| crystal | system | method | remark | mean radius R1 of the first coordination shell of Ga [angstrom] | displacement of the Ga atom from its ideal lattice site [angstrom] | mean radius R1 of the replaced atom's first coordination shell in the dopant-free host [angstrom] |
|---|---|---|---|---|---|---|
| SiGe (space group F-43m) doped with 2.2×10²⁰ cm⁻³ Ga occupying 0.926% of the Ge sublattice | chemically ordered alloy, ordered neutral dopants, lattice constants fixed at pristine r2SCAN values, dopant site symmetry -43m | r2SCAN | not checked against measurements | 2.382 | 0.00 | 2.402 |